B1 MgO, S(O), charge +1, spin 1/2, about D2h symmetry / DD-PBE0 on HSE06 geometries / net spin on all the Mg atoms 0.03 electrons / net spin on all the O atoms 0.44 electrons / net spin on all the S atoms 0.53 electrons
alpha-quartz O2Si in P3221, S(O)–Mg(Si), charge +1, spin 1/2, about C1 symmetry / r²SCAN on HSE06 geometries (remark: this charge is never the stable one) / net spin on all the Mg atoms 0.00 electrons / net spin on all the O atoms 0.34 electrons / net spin on all the S atoms 0.65 electrons / net spin on all the Si atoms 0.01 electrons